Formula	Symmetry	Case	Method	Remark	Substitutional energy [eV]
Pt5AlSi	P4/mmm	Zn substituting for Al, 1 in 4	PET-MAD-S 1.6 (machine-learned potential)	-	1.41
Al3In4P4As3	Cm, no. 8	point defect Si_As (site 2 of 3), 1 in every 9 substituted	SevenNet-0 (machine-learned potential)	-	1.07
LaAu6Si2	P4/mmm	Ga substituting for Si, 1 in 8	PET-MAD-S 1.6 (machine-learned potential)	-	-0.12
anti-ReO3 cuprous nitride	-	point defect Sc_Cu, 1 in every 24 substituted	PBEsol	doubtful	-1.20
Al5InN5As	P3m1, no. 156	point defect Pb_In, 1 in every 4 substituted	HSE06	-	1.20
CuLa3SiSe7	P6_3, no. 173	point defect As_Se (site 2 of 3), 1 in every 14 substituted	r2SCAN	-	2.42
Cd2KF5	Immm, no. 71	point defect S_F (3-fold site), 1 in every 20 substituted	r2SCAN+D4	doubtful: it includes the strain energy of another functional's geometry	5.03
ZnHg2Se3	P3m1, no. 156	point defect Cl_Se (next to 4 Hg), 1 in every 12 substituted	PET-MAD-S 1.6+D3(BJ) (machine-learned potential)	-	-0.55
titanium trisulphide	P2_1/m, no. 11	point defect Li_Ti, 1 in every 8 substituted	rVV10	-	3.59
PtCaSi	P2_13, no. 198	point defect Ga_Si, 1 in every 16 substituted	r2SCAN	doubtful	0.44
AlTa3B8	P6/mmm, no. 191	point defect Nb_Ta (site 1 of 2), 1 in every 12 substituted	HSE06	doubtful: it includes the strain energy of another functional's geometry	-0.27
gallium sesquisulfide	I4_1md, no. 109	point defect Ge_Ga, 1 in every 16 substituted	PET-OMat-S (machine-learned potential)	-	1.38
CrMo2TaN2	P4mm, no. 99	point defect O_N (next to 4 Cr, 1 Mo and 1 Ta), 1 in every 8 substituted	r2SCAN+rVV10	-	-1.69
Be2KBO3F2	R32, no. 155	point defect Ra_K, 1 in every 4 substituted	r2SCAN	-	1.18
scandium sesquisulfide	Fddd, no. 70	point defect Te_S (site 1 of 2), 1 in every 24 substituted	r2SCAN	-	1.65
Pb7S4Se3	P1, no. 1	point defect As_Se (site 2 of 3), 1 in every 6 substituted	PET-OMat-S (machine-learned potential)	-	1.36
Cd3SSeTe	Cc	Bi substituting for Te, 1 in 6	PBEsol	-	1.93
Hf3TiS8	R-3m	La substituting for Hf, 1 in 12	HSE06+D3(BJ)	-	1.55
InN	F-43m	Au substituting for In, 1 in 27	r2SCAN+rVV10	doubtful	4.67
WNbS4	R3m, no. 160	point defect As_S (site 3 of 8), 1 in every 24 substituted	PET-OMat-S (machine-learned potential)	doubtful: it includes the strain energy of another functional's geometry	2.00
Al7AgCa2	C222, no. 21	point defect Zn_Al (site 4 of 5), 1 in every 21 substituted	PBEsol	-	-0.29
CuLa3SiS7	P6_3, no. 173	point defect O_S (site 2 of 3), 1 in every 14 substituted	r2SCAN+D3(BJ)-ATM	doubtful: it includes the strain energy of another functional's geometry	-0.83
Cu2MgGeTe4	I-42m, no. 121	point defect Hg_Cu, 1 in every 10 substituted	PBEsol	doubtful	0.19
Al4Zr2C5	R-3m	Mo substituting for Zr, 1 in 6	optPBE-vdW	doubtful: it includes the strain energy of another functional's geometry	2.23
SnHgS2	P-3m1	Ge substituting for Sn, 1 in 9	PBEsol	-	0.57
CoFeCuGe2	P2/c, no. 13	point defect Ni_Cu, 1 in every 6 substituted	HSE06	-	-0.38
Cr2Ba3S6	R-3c, no. 167	point defect N_S, 1 in every 24 substituted	MACE-MPA-0 (machine-learned potential)	not the ground state	2.10
SrRh2B2	Fddd	C substituting for B, 1 in 12	MACE-MPA-0 (machine-learned potential)	-	1.43
AuPd8Y3	Cm, no. 8	point defect Cu_Pd (site 4 of 4), 1 in every 24 substituted	WC	doubtful: it includes the strain energy of another functional's geometry	0.30
Pd8V	I4/mmm, no. 139	point defect Zn_Pd (next to 10 Pd and 2 V), 1 in every 24 substituted	PBEsol	-	-0.96
beta-GaSe	P63/mmc	Fe substituting for Ga, 1 in 16	LDA	doubtful: it includes the strain energy of another functional's geometry	2.43
Ni6ZrSi4	P-6m2, no. 187	point defect Ga_Si (6-fold site), 1 in every 12 substituted	HSE06	-	0.61